{"compound": "tetragonal Ba2 Cu1 O4", "space_group": "I4/mmm, No. 139", "system": "neutral oxygen vacancy defect (next to 1 Cu), supercell of 35 atoms", "method": "optPBE-vdW", "remark": "doubtful: the average over energy may be far from the value at the Fermi level itself, and can even change the other way", "N(E) within ~0.4 eV of EF [states/eV per atom]": 0.454}
{"compound": "tetragonal Bi1 K1 Mg1", "space_group": "P4/nmm, No. 129", "system": "neutral argon in an interstitial position, 24-atom host supercell, chemical potentials taken from the elemental phases", "method": "MACE-MPA-0 (machine-learned potential)", "energy of formation [eV]": 0.5}
{"compound": "trigonal Au2 Pd7", "space_group": "P-31m, No. 162", "system": "neutral palladium-on-gold antisite defect, Au-rich case, periodic cell with 27 atoms", "method": "r2SCAN+SOC", "energy of formation [eV]": 0.2}
{"compound": "tetragonal Si1 Zr2", "space_group": "I4/mcm, No. 140", "system": "lithium dopant on a zirconium site, 1 out of 16", "method": "HSEsol", "N(E) within ~0.4 eV of EF [states/eV per atom]": 0.492}
{"compound": "monoclinic As2 B1 K3", "space_group": "C2/c, No. 15", "system": "(110) slab, 6.3 Å thin film", "method": "r2SCAN+D3(BJ)-ATM+SOC", "conduction band minimum below the vacuum level [eV]": 1.4}
{"compound": "monoclinic N4 O1 S1 Ti4", "space_group": "Cm, No. 8", "method": "r²SCAN", "static dielectric constant": 13}
{"compound": "beta-BiTaO4", "system": "molybdenum dopant on a bismuth site (site 2 of 2), 1 out of 4", "method": "AM05", "remark": "doubtful: it includes the strain energy of another functional's geometry", "substitutional energy [eV]": 1.4}
{"compound": "monoclinic S2 Se4 Zr3", "space_group": "C2/m, No. 12", "system": "2D sheet, N = 3 layers", "method": "vdW-DF", "conduction band minimum below the vacuum level [eV]": 5.2}
{"compound": "tetragonal Ca3 In12 Mg1", "space_group": "P4/mmm, No. 123", "system": "neutral calcium self-interstitial, 32-atom host supercell, chemical potentials taken from the elemental phases", "method": "DFT-LDA", "remark": "doubtful: it includes the strain energy of another functional's geometry", "energy of formation [eV]": -0.6}
{"compound": "tetragonal Al5 Co2 Ta1", "space_group": "I4/mmm, No. 139", "system": "(100) slab, 5.8 Å thin film", "method": "GGA-PBEsol", "N(E) within ~0.2 eV of EF [states/eV per atom]": 0.683, "maximum local spin moment [μ_B]": 0.559}
{"compound": "tetragonal Bi1 Sb2 Sc4", "space_group": "I-42d, No. 122", "system": "neutral scandium vacancy defect, supercell of 28 atoms", "method": "r²SCAN", "N(E) within ~0.4 eV of EF [states/eV per atom]": 0.880}
{"compound": "double perovskite Ca2AlTaO6", "system": "(010) slab, 10.8 Å thin film", "method": "HSE", "E_surf [J m⁻²]": 1.5}
{"compound": "tetragonal Al3 Ru2 Zn1", "space_group": "P4/mmm, No. 123", "system": "(101) slab, 8.7 Å thin film", "method": "HISS+SOC", "remark": "doubtful: it includes the strain energy of another functional's geometry", "E_surf [J m⁻²]": 2.6}
{"compound": "orthorhombic Al4 Ga1 P1 Sb4", "space_group": "Imm2, No. 44", "system": "(100) slab, 8.5 Å thin film", "method": "WC", "ionization potential [eV]": 4.9}
{"compound": "rhombohedral F2 Np1 O2", "space_group": "R-3m, No. 166", "system": "2D sheet, N = 2 layers", "method": "HISS", "magnetic moment per atom [μ_B/atom]": 0.2}
{"compound": "trigonal Bi1 Cd1 Sb1", "space_group": "P3m1, No. 156", "system": "(11-20) slab, 8.5 Å thin film", "method": "HSE", "work function [eV]": 4.2}